| formula | system | method | remark | result |
|---|---|---|---|---|
| bare Ru(0001) | reaction Hf(NMe2)4 → C8H23HfN4* + H* (by C-H scission; Hf(NMe2)4 = tetrakis(dimethylamido)hafnium) at a full inhibitor layer of hexamethyldisilazane (bound by SiMe3(NHSiMe3) → Si2C6H18N* + ½ H2; 1.9 per nm²), less one molecule per cell,, 1.57 nm² cell, gas at 10 Pa | transition-state theory on optB88-vdW//r2SCAN+rVV10 | not checked against measurements; other bonds change too; with estimated vibrations | log10 of the reverse rate constant in s⁻¹ (250 °C) 5.0; log10 of the reaction probability per collision (250 °C) 0.0 |
| pristine TiN(100) | reaction iPrOH → C3H7O* + H* (by C-H scission, on the surface's metal atoms; iPrOH = isopropanol), 1.16 nm² supercell, gas pressure 10 Pa | transition-state theory on rev-vdW-DF2//r2SCAN+rVV10 | this method missed its lab check on sticking probabilities; with estimated vibrations | log10 of the reverse rate constant in s⁻¹ (250 °C) 3.5; log10 of the reaction probability per collision (250 °C) -13.3 |
| clean tungsten (110) surface | reaction HfCl4 → HfCl3* + Cl*, 1.13 nm² supercell, gas pressure 10 Pa | transition-state theory on optB88-vdW//r2SCAN+rVV10 | r2SCAN+rVV10 missed its lab check on sticking probabilities; other bonds change too | log10 of the reverse rate constant in s⁻¹ (250 °C) 12.3 |
| amorphous Al$_{2}$O$_{3}$ with 7.2×10¹⁴ OH/cm² | reaction OH* + PhPO3H2 → C6H6O3P* + H2O (PhPO3H2 = phenylphosphonic acid), 1.11 nm² supercell, gas pressure 10 Pa | transition-state theory on r2SCAN+rVV10 | this method missed its lab check on sticking probabilities; one patch of a glass that a learned potential made; the slab has a lower form; with estimated vibrations | log10 of the reverse rate constant in s⁻¹ (250 °C) 9.2; log10 of the reaction probability per collision (250 °C) 0.0 |
| clean copper (111) surface | reaction HfCp(NMe2)3 → C11H22HfN3* + H* (by C-H scission; HfCp(NMe2)3 = (cyclopentadienyl)tris(dimethylamido)hafnium) at a full inhibitor layer of butylamine (bound by BuNH2 → C4H10N* + ½ H2; 6.1 per nm²), less one molecule per cell,, 1.48 nm² supercell, gas pressure 10 Pa | transition-state theory on rev-vdW-DF2//r2SCAN+rVV10 | not checked against measurements; a higher saddle may lie on the way; a product has no bond to the surface, and might desorb; a surface atom is drawn up, over an unknown barrier; an unconfirmed saddle; with estimated vibrations | log10 of the reverse rate constant in s⁻¹ (250 °C) 8.8 |
| amorphous HfO2 with 6.7 OH per nm² | reaction [C2H5S]* + Hf(NMe2)4 → NMe2* + [C2H5S]Hf(NMe2)3 (Hf(NMe2)4 = tetrakis(dimethylamido)hafnium) at a full inhibitor layer of ethanethiol (bound by EtSH + OH* → C2H5S* + H2O; 3.3 per nm²), 1.19 nm² cell, gas at 10 Pa | transition-state theory on optB88-vdW//r2SCAN+rVV10 | not checked against measurements; from a constrained structure, not a true saddle; in the adsorbed product the ligand only bridges to the surface; one patch of a glass that a learned potential made; the products lie above the transition state; with estimated vibrations | log10 of the reverse rate constant in s⁻¹ (250 °C) 8.1 |
| a-Si$_{3}$N$_{4}$ slab terminated by NH$_{2}$ (4.3 nm⁻²) and NH (4.3 nm⁻²) | reaction BuNH2 → C4H11N* (in which the surface's N-Si bond parts; BuNH2 = butylamine), 1.16 nm² supercell, gas pressure 10 Pa | transition-state theory on rev-vdW-DF2//r2SCAN+rVV10 | this method missed its lab check on sticking probabilities; its edge-sharing tetrahedra may be unusually reactive; one patch of a glass that a learned potential made; other bonds change too; the slab has a lower form | log10 of the reverse rate constant in s⁻¹ (250 °C) -1.2 |